First-principles data

Task: estimate the rMS-RPBEl result for dinickel boride (I4/mcm).
Answer: density of states within about 0.4 eV of the Fermi level 0.641 states/eV per atom

Task: estimate the DFT (PBEsol) result for magnesium-site lead in In2Mg (I4/mmm) (1 in 9).
Answer: density of states within about 0.4 eV of the Fermi level 0.437 states/eV per atom